Simulation summary

Within SevenNet-0 (machine-learned potential), BaSrZr2O6 (Pmm2) is found to have an ω_max(Γ) of the simulation cell of 777.4 cm^-1.

Within DFT (PBE), a neutral hafnium vacancy in hafnium zirconium oxide (HfZrO4) (P-4m2) (24-atom cell) is found to have a calculated largest eigenvalue gap in the neighborhood of the Fermi level of 2.731 eV and a calculated E_gap (HOMO-LUMO) of 0.353 eV.

A (11-20)-oriented surface of indium gallium phosphide (In2GaP3) (P3m1) (6.1 Å film) was studied in HSE06@PBE, where its CBM depth below vacuum equals 4.52 eV.

An isolated sheet of Sb2SSeTe (R3m) (1 layer) was studied in PET-MAD-S 1.6+D3(BJ) (machine-learned potential), where its cleavage energy equals 0.36 J m⁻².

A neutral titanium vacancy (site 3 of 3) in zirconium titanium oxide (ZrTi3O8) (Cm) (36-atom cell, from the pure elements) was studied in DFT (r2SCAN) (remark: doubtful: it includes the strain energy of another functional's geometry), where its defect formation energy equals 16.47 eV.

A (100)-oriented surface of intermetallic TiW (Cmmm) (9.4 Å film) was studied in DFT (LDA), where its electronic density of states near the Fermi level (within about 0.2 eV) equals 1.363 states/eV per atom.

TlGaTeSe (Ima2) was studied in PW91 (remark: doubtful: it includes the strain energy of another functional's geometry), where its E_form equals -0.44 eV per atom.

HfGeO4 (Cmmm) was studied in PBE+U, where its me* equals 0.32 m_0.